Calculated properties

According to r2SCAN on HSE06 geometries, the Ti_Si–O_C pair in 4H-SiC (space group P6_3mc, no. 186) (4H polytype, charge -1, spin 1/2, on the hexagonal site of C and the quasi-cubic site of Si, about Cs symmetry, nucleus: Si with 4 C at 1.84 to 1.91 Å, 3.34 Å from the atom with the most spin, mean of 2 alike) (remark: the isotropic part lacks core polarization) has an isotropic ²⁹Si hyperfine coupling a of -16.1 MHz and an axial ²⁹Si hyperfine coupling b (A∥ = a + 2b) of -0.54 MHz.

According to hybrid DFT (HSE06), the Y_Hf–Si_Hf pair in zircon-type HfSiO4 (charge 0, spin 1/2, about Cs symmetry, nucleus: Si with 5 O at 1.72 to 1.83 Å and 1 Si at 2.51 Å, part of the defect, 2.72 Å from the atom with the most spin) (remark: a lower, rearranged state exists; the isotropic part lacks core polarization) has an isotropic ²⁹Si hyperfine coupling a of 0.19 MHz and an axial ²⁹Si hyperfine coupling b (A∥ = a + 2b) of -0.54 MHz.

At the DD-PBE0 on HSE06 geometries level, C on Si's site next to Hf on Si's site in beta-Si3N4 (space group P63/m) (charge -1, spin 1/2, about Cs symmetry, nucleus: Si with 4 N at 1.73 to 1.74 Å, 2.65 Å from the atom with the most spin, mean of 2 alike) (remark: the isotropic part lacks core polarization) shows an isotropic ²⁹Si hyperfine coupling a of -28.8 MHz and an axial ²⁹Si hyperfine coupling b (A∥ = a + 2b) of -1.91 MHz.

At the DD-PBE0 on HSE06 geometries level, the Li_i–Zr_Si pair in low quartz (SiO2) (charge 0, spin 1/2, about C2 symmetry, nucleus: Si with 4 O at 1.59 to 1.62 Å, 3.2 Å from the atom with the most spin, mean of 2 alike) (remark: the isotropic part lacks core polarization) shows an isotropic ²⁹Si hyperfine coupling a of -4.35 MHz and an axial ²⁹Si hyperfine coupling b (A∥ = a + 2b) of -0.41 MHz.